Computed values

| compound | space group | case | functional | calculated energy gap [eV] | expt. |
|---|---|---|---|---|---|
| CsKSb2SSe3 | P1 | -1.5% biaxial strain in the (001) plane | PBEsol | 1.42 | - |
| CN | Pnnm | -0.5% biaxial strain in the (010) plane | PBEsol | 3.80 | - |
| CuAgSn | R-3m | - | WC | 0.00 | - |
| ordered Ga0.6Al0.4Sb | C2 | - | CAM-B3LYP | 3.48 | Ga0.6Al0.4Sb (alloy, F-43m): band gap 1.16 eV (300 K, cast ingot, p-type 8.6e17 to 2.8e18 cm-3, optical) |